Calculated properties

crystal & space group & system & theory & result \\
\hline
cubic Al4ZnMgO8 & F-43m, #216 & (111) biaxial strain, ε = +1.5% & HSE06@PBE & computed min. direct gap 6.051 eV \\
bismutocolumbite (bismuth niobate) & - & +1.5% [100]/[010] shear strain & DFT (r2SCAN) & hole effective mass (harmonic mean over directions) 2.630 m0; strain energy 0.255 meV per atom; stress in shear 0.400 GPa \\
Zn4SnGeSi2N8 & P1 & -2% uniaxial strain along [100] & DFT-PBE & effective mass of electrons 0.22 m0 \\
MgZnSiO4 & C2/m & -1% uniaxial strain along [010] & DFT (r2SCAN) & strain energy 0.376 meV per atom; uniaxial stress (tension positive) -1.080 GPa \\
monoclinic Al2CdSe2Te2 & C2, #5 & (001) biaxial strain, ε = -3% & DFT-PBEsol & volume 27.5 Å3/atom \\
cubic Si4Ge3C & P-43m, #215 & - & MS2 & Fermi-level density of states 0.029 states/eV per atom \\
HfTiNbN3 & I4mm & +1% uniaxial strain along [110] & DFT-PBEsol & DOS near EF (about ±0.2 eV) 0.386 states/eV per atom; strain energy 1.752 meV per atom; uniaxial stress (tension positive) 5.901 GPa \\
orthorhombic Si3GePd2 & F222, #22 & - & DFT (r2SCAN) & density ρ 6.646 g/cm3; average nearest-neighbor distance ⟨dNN⟩ 2.442 Å; unit-cell edge length a 2.866 Å; lattice constant b 5.511 Å; unit-cell edge length c 23.40 Å; avg. NN distance at the Pd site (10 neighbors) 2.825 Å \\